zincite (ZnO), Si on the Zn site complexed with a vacant Zn site (SiZn–VZn), charge +2, spin 1, about Cs symmetry, nucleus: Si with 4 O at 1.62 to 1.68 Å, part of the defect, 4.85 Å from the atom with the most spin | DD-PBE0 on HSE06 geometries | Voronoi spin population of the atom: 0.000 electrons
gas-phase ion-pair formation e⁻ + GaH(OEt) → Ga(OEt)⁺ + H⁻ + e⁻ | PBE0-D3(BJ)//ωB97X-D3(BJ) (remark: not checked against measurements) | 0 K thermochemical threshold energy: 9.17 eV
N1 Zr1 (Fm3̄m), solute Sn atoms, chemical potentials bounded by the elemental phases or spontaneous vacancy formation, competing compounds not considered | optB86b-vdW on r²SCAN geometries (remark: the same calculation in r2SCAN missed its lab check) | equilibrium E_a for N-vacancy-assisted diffusion from the ground-state site, Zr-rich: 3.62 eV | N-rich equilibrium activation enthalpy of diffusion via V_N, with its most stable site as the zero of energy: 12.08 eV
Ti(NH₂)Br_ad → TiBr_ad + NH₂_ad step on the TiN(100) slab | non-spin-polarized r²SCAN+rVV10//rev-vdW-DF2 in VASP (remark: the same calculation in rev-vdW-DF2 missed its lab check; these minima needn't be the lowest) | E_a,fwd (from the adjacent pre-TS minimum): 2.034 eV | E_TS − E(local minimum just after the TS): 0.008 eV
alpha-As₂Te₃, S on the Te site (STe), 4i site, CN = 3 (As), d_avg = 2.82 Å, optimal growth limit for incorporation, with μ_S − μ_S(elemental) = -0.31 eV and μ_Te − μ_Te(elemental) = 0 eV | r²SCAN+rVV10 with HSE06 band edges (remark: not checked against measurements) | E_f(q = +2, E_F = E_VBM): 0.83 eV | E_f(q = 0, E_F = E_VBM): 0.14 eV | E_f(q = -2, E_F = E_VBM): 1.62 eV
Cu at the Mo(001)/TiN(001) coincidence interface, solute replacing Mo, d = 1.8 Å from the interface plane, solute density 1/0.79 nm⁻², coincidence cell 8:9, twist 45°, ε(TiN) = -0.7%, -0.7% | r2SCAN (remark: not checked against measurements; an idealized interface, with no sites tried inside the TiN) | segregation energy from substitutional solution in bulk molybdenum (negative when the solute is bound): -2.33 eV
reduction [SbCl₂(OH)₄]⁻ + 2 H⁺ + 2 e⁻ → [SbCl₂(OH)₂]⁻ + 2 H₂O in aqueous solution | r²SCAN-D4/SMD//B3LYP-D4 with no outer waters (remark: the same calculation in ωB97M-V/SMD missed its lab check; the method's mean absolute error on like measurements is 0.26 V) | standard redox potential (vs. SHE): 0.64 V
Si2 Ta1 (P6₂22), vacancy-assisted Mo migration, replacing tantalum, with a tantalum-site vacancy as its partner | RPBE on r²SCAN geometries (remark: not checked against measurements; an upper bound; a lower path may be missing; activation energies built on it missed their lab check) | energy barrier for migration parallel to [001]: 5.46 eV | upper limit on the migration energy for diffusion in all three dimensions: 5.54 eV | E_saddle,max (solute hops) − E_min (solute–vacancy pair): 5.33 eV
isolated cobalt adatom at a B step on Co(0001) | RPBE (remark: the same calculation in r2SCAN+rVV10 missed its lab check on metal adatoms) | E_ads(step foot) relative to the gas-phase atom (negative = exothermic): -3.946 eV
single Pd atom on Se-deficient freestanding monolayer 1T-PtSe₂, one Se atom removed from the top surface | rev-vdW-DF2 on r²SCAN+rVV10 geometries (remark: not checked against measurements) | through-sheet diffusion barrier from above, starting at the landing site: 3.00 eV | energy barrier for penetration through the sheet from below, measured from the landing site: 1.37 eV
the reaction Al(acac)(CH3)* → Al(acac)* + CH3* on Al/Ir-terminated IrAl(110), acac: acetylacetonate | optB88-vdW//rev-vdW-DF2 (remark: this method puts whole depositions too far uphill) | Δ_rE for separately adsorbed species: 0.24 eV
Co1 Si2 (Fm3̄m), vacancy-assisted Li migration, replacing silicon, with a silicon-site vacancy as its partner | optB86b-vdW on r²SCAN geometries (remark: not checked against measurements; an upper bound; a lower path may be missing; activation energies built on it missed their lab check) | E_m (3D): 1.60 eV | E_saddle,max (solute hops) − E_min (solute–vacancy pair): 1.01 eV
otherwise H-terminated 4H-SiC(0001) with bilayer steps, reaction SiH2Cl2(g) → SiHCl2* + H* (dissociative adsorption; SiHCl2 goes to the C atom and H to the Si atom) at an atom of a step's edge and a top atom bonded to it (bare C and bare Si), 2.62 nm² surface cell | r²SCAN+rVV10 | ZPE correction to the activation barrier, relative to the adsorbed state: -0.01 eV | ZPE correction to the apparent activation barrier, measured from the separated reactants: 0.02 eV | zero-point vibrational contribution to ΔE_ads in the pre-reaction state: 0.03 eV | ZPE correction to the reaction energy, separated reactants → product: 0.08 eV
a-Al₂O₃ slab with 7.2 surface OH per nm², reaction O-H* + AlMe2(OiPr) → O-AlMe2* + iPrOH (AlMe2(OiPr) = isopropoxodimethylaluminium) at a full inhibitor layer of (dimethylamino)trimethylsilane (bound by SiMe3(NMe2) + H* → SiC3H9* + C2H7N; 2.7 per nm²), 1.11 nm² supercell | HSE06-D3(BJ)//r²SCAN+rVV10 (remark: not checked against measurements; one patch of a glass that a learned potential made; the slab has a lower form) | reaction energy with the products still adsorbed, referenced to the separated reactants: -1.27 eV | reaction energy between isolated reactants and isolated products: -0.37 eV
a-In–Ga–Zn–O with cation ratio In:Ga:Zn = 3:1:2, O atom (of a hydroxyl; neighbours Zn at 1.99 Å (which has 4 O), In at 2.16 Å (6 O), Ga at 2.30 Å (5 O); H at 0.973 Å; 0.97 Å from the defect) at interstitial H (charge +1; as a hydroxyl; nearest metals Zn at 2.5 Å, In at 2.7 Å, Ga at 2.8 Å, Ga at 3.0 Å and In at 3.1 Å) | r²SCAN ΔSCF (remark: a learned potential made the glass; the structure isn't a minimum in HSE06; without the cell's charged background, about 0.2 eV higher per unit of positive charge) | E_B(O 1s) − ⟨E_B(O 1s, defect-free film)⟩: 1.78 eV
reaction TiCl* + H* → Ti* + HCl* on Si/Ti-terminated C54-TiSi2(131) (axes a < b < c) | rev-vdW-DF2 (remark: this method missed its lab check; freeing the products takes more than this barrier; no saddle, and the path may rise further; a reactant or product has no intact minimum) | energy barrier of the proposed pathway from the isolated adsorbed reactants: 2.11 eV
InGaZnO₄ quenched into the amorphous state at 270 K ps⁻¹, Ga atom (bonded to 4 O; 3.78 Å from the defect) at an O vacancy (charge +2; the missing O was bonded to 1 In, 1 Ga and 1 Zn; nearest metals Zn at 2.0 Å, In at 2.3 Å, Ga at 2.5 Å, Zn at 3.1 Å and In at 3.3 Å) | r2SCAN (remark: such values missed their lab check; a learned potential made the glass; the sign means little, as η is near 1) | ⁷¹Ga NMR quadrupolar coupling parameter C_Q: -8.2 MHz | asymmetry parameter of the nuclear quadrupole interaction: 0.92
gaseous VCl3(SMe), name: trichloro(methanethiolato)vanadium | ωB97X-D3(BJ) | zero-point energy: 1.196 eV
c-BN, N interstitial (Nᵢ), charge state 0, S = 1/2, approximate D_2 symmetry | DD-PBE0 on HSE06 geometries | total spin-up minus spin-down population of the B atoms: 0.10 electrons | total spin-up minus spin-down population of the N atoms: 0.90 electrons
SiI₂N(CH₃)₂(ads) → N(CH₃)₂(ads) + SiI₂(ads) on hexagonal MoSi₂(101̄1) (Si termination) | harmonic transition-state theory on RPBE//rev-vdW-DF2 (remark: the surface itself rearranges; the barrier may be too low, as DFT didn't follow the whole path) | log10 k_b (s⁻¹ per site, unit coverages) at 300 °C: 5.3
C₂H₅* → CH₃CH* + H* on the Si-terminated NbSi₂(101̄2) surface | harmonic transition-state theory on rev-vdW-DF2 (remark: this method missed its lab check on barriers) | base-10 logarithm of the forward reaction rate constant in s⁻¹ at 200 °C: 5.4 | base-10 logarithm of the forward reaction rate constant in s⁻¹ at 300 °C: 6.7 | base-10 logarithm of the forward reaction rate constant in s⁻¹ at 400 °C: 7.6 | log10 k_b (s⁻¹ per site, unit coverages) at 300 °C: 7.1
wet chemical oxidation of the Ge-Te bond in GeTe (cluster model GeH₂(OH)-TeGeH₃) by aqueous H₂O₂, 3 additional explicit water molecules, 1 M etchant, stepwise oxidation | ωB97M-V/C-PCM//B3LYP-D4 (remark: this method missed its lab check) | Gibbs energy of the fourth intermediate relative to the separated reactants (with the bond whole after the oxidant has split, 25 °C): -122.0 kJ/mol | Gibbs energy of the fifth transition state relative to the separated reactants (Ge-O forms, Ge-Te breaks and Te-O breaks, 25 °C): -96.5 kJ/mol | product-complex free energy at 25 °C, referenced to the free reactants: -205.8 kJ mol⁻¹
bare RuAl(110), surface Al atom (bonded to 6 Ru and 3 Al, and to C and Mo of the adsorbate; 0.1 Å below the adsorbate-free surface's top heavy atom) beside reacted Mo(CO)6 (split into C5MoO5 (on Al and Ru) and CO (on Al and Ru)), coverage 1.00 per nm² | r²SCAN on r²SCAN+rVV10 geometries (remark: other products may be lower) | atoms-in-molecules (AIM) charge on Al in the ground state: 2.02 e | q_Bader(Al) with the core hole (hole charge included): 0.69 e
freestanding (101)-oriented rutile SnO₂ (P42/mnm) film 6 cation layers thick, each surface carrying 3 added HF per 27 Å² | r²SCAN+rVV10 (remark: not checked against measurements) | mean Bader charge of surface μ_2-OH: -0.61 e